When the 13 O atoms (those within 4 Å of the defect) at an O vacancy holding one H (charge +1; as H on metal; the missing O was bonded to 1 In, 1 Ga and 2 Zn; nearest metals Zn at 1.7 Å, Zn at 1.8 Å, Ga at 2.1 Å, In at 3.0 Å and Zn at 3.2 Å) in non-crystalline InGaZnO4 formed by cooling at 3 kelvin per picosecond is calculated with DFT-r2SCAN (remark: not checked against measurements; a learned potential made the glass; includes a lasting rearrangement of the glass; without the cell's charged background, about 0.2 eV higher per unit of positive charge), the average initial-state O 1s BE shift vs. the same atoms in the defect-free cell is 0.11 eV.